Simulation summary

crystal	case	theory	remark	thermodynamic threshold (T = 0 K) [eV]
gas-phase dissociative electron attachment e⁻ + SiCpMe3 → SiCpMe2⁻ + CH3	-	CCSD(T)//ωB97X-D3(BJ)	not checked against measurements	2.62
gas-phase dissociative ionization e⁻ + SiH3(NsBu2) → SiH2(NsBu2)⁺ + H + 2 e⁻	-	CCSD(T)//ωB97X-D3(BJ)	not checked against measurements	9.70
gas-phase dissociative ionization e⁻ + SnCl2(NMe3) → SnCl(NMe3)⁺ + Cl + 2 e⁻	-	CCSD(T)//ωB97X-D3(BJ)	not checked against measurements	10.07
gas-phase dissociative ionization e⁻ + BCl(NMe2) → BCl + NMe2⁺ (rearranged) + 2 e⁻	-	B2GP-PLYP-D3(BJ)//ωB97X-D3(BJ)	not checked against measurements	9.52
gas-phase ion-pair formation e⁻ + Y(NEtMe)2(OH) → Y(NEtMe)2⁺ (rearranged) + OH⁻ + e⁻	-	PBE0-D3(BJ)//ωB97X-D3(BJ)	not checked against measurements	8.47
gas-phase dissociative ionization e⁻ + MnCp(CO)(OH2) → Mn(CO)(OH2)⁺ + Cp + 2 e⁻	-	PBE0-D3(BJ)//ωB97X-D3(BJ)	not checked against measurements; a ground state's spin is unsure	8.88
the gas-phase dissociative electron attachment e⁻ + Te(NEt2)(OH) → Te(NEt2) + OH⁻	-	ωB97M-V//ωB97X-D3(BJ)	not checked against measurements	1.00
gas-phase dissociative electron attachment e⁻ + MnMe(CO)3 → Mn(CO)3 + CH3⁻	-	CCSD(T)//ωB97X-D3(BJ)	not checked against measurements; some of this molecule's thresholds have a large triples correction; a ground state's spin is unsure; spin-contaminated	2.48
gas-phase dissociative ionization e⁻ + PtCpMe3 → PtMe3⁺ + Cp + 2 e⁻	-	r²SCAN-D4//ωB97X-D3(BJ)	not checked against measurements	9.51
gas-phase dissociative electron attachment e⁻ + ScCl3(NHMe2) → ScCl3⁻ + HNMe2	-	CCSD(T)//ωB97X-D3(BJ)	not checked against measurements	0.21
gas-phase ion-pair formation e⁻ + Se(NMe2)(OH) → Se(OH)⁻ + NMe2⁺ (rearranged) + e⁻	-	B2GP-PLYP-D3(BJ)//ωB97X-D3(BJ)	not checked against measurements	6.28
gas-phase dissociative ionization e⁻ + CrO2H(NMe2) → Cr(O)H(NMe2)⁺ + O + 2 e⁻	-	PBE0-D3(BJ)//ωB97X-D3(BJ)	not checked against measurements; the double hybrid and the other functionals disagree	12.98
gas-phase ion-pair formation e⁻ + PH2(hmds) → PH2⁻ + hmds⁺ (rearranged) + e⁻	hmds: bis(trimethylsilyl)amido	B2GP-PLYP-D3(BJ)//ωB97X-D3(BJ)	not checked against measurements	7.84
gas-phase ion-pair formation e⁻ + Mg(NHMe)(NEtMe) → Mg(NHMe)⁻ + NEtMe⁺ (rearranged) + e⁻	-	CCSD(T)//ωB97X-D3(BJ)	not checked against measurements	7.15
gas-phase electron-impact dissociative ionization of ScCl₃·py to ScCl₃⁺ + neutral pyridine, with 2 electrons outgoing	py: pyridine	B2GP-PLYP-D3(BJ)//ωB97X-D3(BJ)	not checked against measurements	12.80
gas-phase dissociative electron attachment e⁻ + GeMe3(NiPr2) → GeMe2(NiPr2)⁻ + CH3	-	ωB97M-V//ωB97X-D3(BJ)	not checked against measurements	1.88